DFT results

| compound | symmetry | system | theory | remark | result |
|---|---|---|---|---|---|
| Al1 B1 Mn3 | Pm3̄m, #221 | at 10 GPa | DFT-LDA | - | magnetization M 0.9 μ_B/atom |
| Ge2 O8 Ti1 Zr1 | P2, #3 | +1.5% isotropic strain within the (001) plane | GGA-PBE | - | theoretical VBM–CBM gap 2.6 eV |
| HfAuAl | F-43m | - | PET-OMat-S (machine-learned potential) | - | E_f -0.5 eV atom⁻¹ |
| Ag6 Au1 Pd1 | P4/mmm, #123 | - | DFT-LDA | - | near-Fermi-level density of states (DOS, window half-width ≈ 0.2 eV) 0.236 states/eV per atom |
| GaAlN2 | P3m1 | +4.5% biaxial strain in the (0001) plane | CHGNet 0.3.0 (machine-learned potential) | - | energy difference ΔE with respect to the unstrained lattice 39.97 meV/atom; average in-plane stress (tensile positive) 12.40 GPa |
| Pb1 Si7 | R3m, #160 | - | GFN1-xTB (tight binding) | - | mean atomic volume 24 Å³/atom |
| Pt3Cd3Sn2 | Pmm2 | - | GGA-PBE | - | mean atomic volume 21 Å³/atom |
| As1 F5 Mg4 | P31m, #157 | - | GGA-PBEsol | doubtful: the cell's symmetry or starting geometry may have kept it from a lower structure | theoretical smallest valence-to-conduction band gap at the same k-point 2.233 eV |
| InGaSSe | R3m | +1.6% biaxial strain in the (0001) plane | MACE-MPA-0+D3(BJ) (machine-learned potential) | - | mean atomic volume 27 Å³/atom |
| Sn2 Te5 Zn3 | C2/m, #12 | - | GGA-PBEsol | - | average nearest-neighbor distance at the 6-coordinate Zn site 2.911 Å |
| Pt2 Si1 | I4/mmm, #139 | [001] axis strained uniaxially by +0.5% | GGA-PBE | - | near-Fermi-level density of states (DOS, window half-width ≈ 0.2 eV) 0.251 states/eV per atom; average v_F 10.57 10⁵ m/s; energy difference ΔE with respect to the unstrained lattice 0.215 meV/atom; uniaxial stress (+ tensile, − compressive) 0.854 GPa |
| Nb1 O6 Sr2 Ti1 | P4/mmm, #123 | ε = +2.4% along [110], all other strain components zero | LAK | - | near-Fermi-level density of states (DOS, window half-width ≈ 0.2 eV) 0.213 states/eV per atom |
| ordered TaSi₀.₅Ge₀.₅ | Pmmm, #47 | at 3 GPa | DFT-LDA | - | near-Fermi-level density of states (DOS, window half-width ≈ 0.2 eV) 0.397 states/eV per atom; average v_F 8.398 10⁵ m/s |
| Ni1 P4 Si3 | I4̄2m, #121 | at 2 GPa | GW (G0W0@PBEsol) | - | theoretical smallest valence-to-conduction band gap at the same k-point 0.784 eV |
| rhombohedral Ni₃Se₂ | R32, #155 | - | revPBE | - | near-Fermi-level density of states (DOS, window half-width ≈ 0.2 eV) 0.411 states/eV per atom |
| Ag3 Ga3 Ta1 Y1 | P4̄m2, #115 | - | PET-OMAD-S (machine-learned potential) | without LO-TO splitting | highest Γ-point phonon frequency 202 cm^-1 |